- OsGaAl [Fdd2, No. 43], (010) facet: r2SCAN electron work function 4.72 eV
- Ca6(BrO)2(O2)5 [P-1, No. 2]: r2SCAN+rVV10 magnetic moment per atom 0.00 μB/atom
- CuSi2P3 [Cc, No. 9], neutral copper monovacancy (VCu): r2SCAN total magnetic moment change ΔM upon vacancy formation 0.00 μB
- CdGeN2 [Pna2_1, No. 33]: r2SCAN formation energy -0.09 eV/atom
- Os3IrAlSi3 [R-3m]: r2SCAN bulk modulus B 299 GPa
- Sc2Se3 [Fddd]: HSE06 calculated E_gap 1.46 eV; vs experimental value: band gap 2.13 eV
- TlMgF3 [P6_3/mmc, No. 194]: r2SCAN magnetic moment per atom 0.00 μB/atom
- Li3Cd2SbO6 [C2/m, No. 12]: r2SCAN electronic contribution to the dielectric constant from r2SCAN 3.69
- Li3Ba3Lu2BiO9 [C222_1, No. 20]: r2SCAN atomic volume 14.6 Å³ per atom
- Cs2RbTeF [Imma, No. 74], (100) facet: r2SCAN specific surface energy 0.22 J/m²
- Ba2RhPd [R-3m]: r2SCAN (remark: the magnetic order is undecided) max. atomic moment 0.65 μB, net magnetization 0.05 T, spin polarization ratio at the Fermi energy (absolute value) 5 %, ferromagnetic stabilization energy relative to the lowest competing magnetic order 1 meV per magnetic atom
- Zr2C [P-3m1]: r2SCAN atomic volume 17.4 Å³ per atom
- SiO2 [I-42d, No. 122]: derived from HSE06, and from the study of self-trapping (r2SCAN+rVV10, with the carrier's self-interaction removed) calculated bandgap minus the depth of the self-trapped hole (STH) level 5.57 eV
- Ti3Mo2Tc2 [Cmcm], (111) surface: r2SCAN specific surface energy 2.84 J/m²
- Sc2TaS6 [R-3, No. 148]: vdW-DF-cx magnetic moment per atom 0.00 μB/atom
- GeS2 [P42/nmc]: r2SCAN+D4 formation energy -0.37 eV/atom; vs experimental value: GeS2 (phase not stated): formation enthalpy -125.4 kJ/mol (298 K)
- Li4Mg2GeSe2 [P-3m1, No. 164]: r2SCANh calculated E_g (direct) 1.89 eV, calculated energy gap including spin-orbit interaction 1.11 eV, ρ 2.92 g/cm3, ΔE vs. competing phases 42 meV/atom
- Ba6RuSb2 [Fm-3m, No. 225]: r2SCAN+rVV10 atomic volume 38.5 Å³ per atom
- OsBeSi [Pnma, No. 62], (011) facet: r2SCAN specific surface energy 1.62 J/m²
- K2Na2Bi2Si2O7(CO3)2 [C2, No. 5], (001) facet, against: Si: band alignment (HSE06, as a correction to r2SCAN+rVV10) HSE06 electron injection barrier from silicon at the most stable face 3.83 eV, VBO relative to Si (HSE06, lowest-energy facet, positive for a VBM below that of Si) -0.13 eV, HSE06 carrier barrier min(ΔE_c, ΔE_v) from Si -0.13 eV
- NiTh(BO3)2 [R-3, No. 148]: r2SCAN+U (remark: the magnetic order is undecided) magnetic moment per atom 0.00 μB/atom
- TlBi4S7 [P-3m1, No. 164]: r2SCAN+rVV10 magnetic moment per atom 0.00 μB/atom
- TiPt2Cd [Pmma, No. 51], (001) facet: r2SCAN (remark: on (001), next to Pt) H2 dissociation barrier starting from the gas-phase molecule at the r2SCAN level 0.45 eV, E_ads(dissociated H2, adjacent fragments, r2SCAN) 0.27 eV, r2SCAN transition-state energy for H2 dissociation 0.45 eV
- Rb2CuP [Cmcm, No. 63], (100) facet: HSE06, as a correction to r2SCAN+rVV10 ionisation energy calculated with HSE06 1.47 eV, HSE06 electron affinity of the most stable surface -0.41 eV
- NaTa3N4 [P6_3/mmc, No. 194], (0001) facet: r2SCAN specific surface energy 0.86 J/m²
- Na2LiBa4AgTe4F4 [P222, No. 16]: r2SCAN formation energy -2.45 eV/atom
- KH2S3 [P-1, No. 2]: r2SCAN+rVV10 ρ 1.85 g/cm3, ΔE vs. competing phases 23 meV/atom, cohesive energy per atom 2.96 eV/atom
- Li2Ba2CdTe2SeF2 [Imm2, No. 44], (015) facet: r2SCAN (remark: may be polar) specific surface energy 0.45 J/m²
- Hf16C15 [R-3m, No. 166]: r2SCAN magnetic moment per atom 0.00 μB/atom
- Ag2Te3O8 [P212121]: r2SCAN ρ 6.24 g/cm3, cohesive energy per atom 3.53 eV/atom
- K2BeSnSe4 [I-42m, No. 121]: PBEsol formation energy -0.82 eV/atom
- Ni2ZrSn [P6_3/mmc, No. 194]: r2SCAN formation energy -0.53 eV/atom